- HfCuGa2 (P4/mmm): r²SCAN-L density of states within about 0.2 eV of the Fermi level 0.315 states/eV per atom, mean Fermi velocity 6.855 10⁵ m/s
- MnMg3Se4 (P-42m): MACE-MPA-0 (machine-learned potential) bulk modulus 47 GPa